r2SCAN meta-GGA predicts that CrFe2Ni9 (P4/mmm) has a local magnetic moment on Cr of 2.70 μB and a local magnetic moment on Fe of 3.19 μB. r2SCAN meta-GGA predicts that V2Ni8Rh (C2/m) has a local magnetic moment on V of -0.24 μB and a local magnetic moment on Rh of 0.23 μB. r²SCAN+U predicts that CaCo2F6 (P-31m) has a local magnetic moment on Co of 2.65 μB and a local magnetic moment on F of 0.06 μB. r2SCAN meta-GGA gives RbSn(SO4)2 (P-3) a local magnetic moment on Sn of 0.23 μB. r²SCAN+U predicts that NaNpTaO6 (P-31c) has a local magnetic moment on Np of 1.05 μB and a local magnetic moment on O of -0.05 μB. r²SCAN+rVV10 gives Na3CrV2Te6 (C2/m) a local magnetic moment on Cr of 3.21 μB and a local magnetic moment on V of 2.18 μB. r²SCAN+U predicts that CrRhTiO6 (P42nm) has a local magnetic moment on Cr of 1.96 μB, a local magnetic moment on Rh of -0.54 μB and a local magnetic moment on Ti of 0.06 μB. r2SCAN meta-GGA gives Sc4IrZn3 (P4/mmm) a local magnetic moment on Ir of 0.09 μB. r²SCAN+rVV10 gives NiPtSe4 (P2/m) a local magnetic moment on Ni of 0.26 μB. r²SCAN+U+rVV10 gives RbCoVCl6 (C2) a local magnetic moment on Co of 2.67 μB and a local magnetic moment on V of -1.75 μB. r²SCAN+rVV10 gives C10H6Br2Cl2CuI2N2 (C2/c) a local magnetic moment on Cu of 0.59 μB, a local magnetic moment on N of 0.05 μB and a local magnetic moment on Cl of 0.08 μB. r²SCAN+rVV10 predicts that La3BiN (P63/mmc) has a local magnetic moment on La of 0.05 μB. r²SCAN+U predicts that CeInGa2I6 (R3) has a local magnetic moment on Ce of 1.03 μB. r2SCAN meta-GGA predicts that Mg2MnPd6 (P42/mnm) has a local magnetic moment on Mn of 4.05 μB. r2SCAN meta-GGA predicts that Sc6FeCo (I4/mmm) has a local magnetic moment on Fe of 1.62 μB and a local magnetic moment on Co of 1.34 μB. r²SCAN+U predicts that LaMoO4 (I41/a) has a local magnetic moment on Mo of 0.46 μB.